{"compound": "tetragonal PbClF (001) covered by orthorhombic Sb2Se3 (101)", "method": "r²SCAN+rVV10 with HSE06 band edges", "valence-band offset (Sb2Se3 minus PbClF) [eV]": 1.98}
{"compound": "hexagonal AlN (11-20) covered by t-ZrO2 (100)", "method": "r²SCAN+rVV10 with HSE06 band edges", "valence-band offset (ZrO2 minus AlN) [eV]": -1.68, "conduction-band offset (ZrO2 minus AlN) [eV]": -1.63}